First-principles data

r²SCAN predicts that MnAlB (Cmcm) has an enthalpy of formation of -0.30 eV atom⁻¹.

r²SCAN predicts that ScTi2N2 (Immm) has an enthalpy of formation of -1.70 eV atom⁻¹.

r²SCAN predicts that monoclinic BaMo2TeO9 has an enthalpy of formation of -2.17 eV atom⁻¹.

HSE06 gives Cs2Pd2RhSe4 (Fmmm) an enthalpy of formation of -0.88 eV atom⁻¹.

r²SCAN predicts that Al4SiO8 (C2/m) has an enthalpy of formation of -3.19 eV atom⁻¹.

r²SCAN gives Zr4Al3C6 (P63/mmc) an enthalpy of formation of -0.74 eV atom⁻¹.

r²SCAN predicts that Ti2Ge3 (Cmce) has an enthalpy of formation of -0.41 eV atom⁻¹.

r²SCAN predicts that Mg2TeSe (P-4m2) has an enthalpy of formation of -1.24 eV atom⁻¹.